Q: What does r²SCAN give for HfZr2CN2 (P3m1)?
A: The e-ph resistivity at 300 K (I ∥ ab) is 15.82 μΩ cm, the ρc (phonon-limited, 300 K) is 16.30 μΩ cm, the total EPC strength λ is 0.650 and the electronic mean free path at T = 300 K is 6.021 nm.

Q: What does PBEsol give for ZrTaC2 (P4/mmm)?
A: The e-ph resistivity at 300 K (I ∥ ab) is 18.07 μΩ cm, the ρc (phonon-limited, 300 K) is 14.27 μΩ cm, the total EPC strength λ is 0.577 and the electronic mean free path at T = 300 K is 6.428 nm.

Task: estimate the PBEsol result for Cu (Fm-3m) (+2% uniaxial strain along [111]).
Answer: e-ph resistivity at 300 K (I ∥ ab) 1.694 μΩ cm, ρc (phonon-limited, 300 K) 1.768 μΩ cm, total EPC strength λ 0.121 and electronic mean free path at T = 300 K 39.45 nm
In experiments on unstrained Cu (Fm-3m), the resistivity is 1.69 μΩ cm (293 K, pure) and the electron–phonon coupling constant is 0.08 (femtosecond pump-probe reflectivity). In experiments on unstrained Cu (fcc, Fm-3m), the resistivity is 1.7 μΩ cm (bulk).

Task: estimate the r²SCAN result for delta′-niobium nitride (P6_3/mmc) (-2% (0001) biaxial strain).
Answer: e-ph resistivity at 300 K (I ∥ ab) 19.40 μΩ cm, ρc (phonon-limited, 300 K) 15.62 μΩ cm, total EPC strength λ 0.164 and electronic mean free path at T = 300 K 17.53 nm
In the lab, unstrained NbN (phase not stated) shows a resistivity of 78 μΩ cm, a resistivity of 58 μΩ cm and an electron–phonon coupling constant of 0.95 (femtosecond pump-probe reflectivity).